Computed values

Formula  Symmetry  Theory  Spin-orbit-induced spin splitting in the valence band [meV]  Spin-splitting parameter α of the valence band [eV Å]  Magnitude of the conduction-band spin splitting [meV]  Conduction-band spin-splitting coefficient α [eV Å]
Cs5HBr4  I4/mmm, #139  r2SCAN + SOC  0.00  0.00  0.00  0.00
C6H4Br2S3  P21/c  r2SCAN + SOC  0.00  0.00  0.00  0.00